DFT results

* adsorbed Mn monomer on the p(2×2) buckled-dimer phase of clean Si(100): r²SCAN+rVV10 (remark: relaxed in another spin state, of nearly the same energy; probably depends on the cell's size; functionals disagree on its spin) nearest-neighbor Si distance at the saddle point of the minimum-barrier hop 2.57 angstrom, adatom height at the transition state of the easiest hop, relative to the clean surface's outermost atom 0.08 angstrom, magnitude of the adatom's Hirshfeld magnetic moment (spin only) at the easiest hop's transition state 4.51 μB
* lone Os adatom on the bare (010) face of NiSi (space group No. 62 in the Pnma setting, b shortest): r²SCAN+rVV10 (remark: the thin slab distorts; the surface is metastable, as it has a lower form) d(ad–Si), shortest, most stable site 2.29 angstrom, height h at the preferred adsorption site, above the top atom of the clean surface 0.48 angstrom, Bader charge at the lowest-energy site -1.42 e, adatom local spin magnetic moment, magnitude, by Hirshfeld analysis at the energetically most favourable site 0.00 μB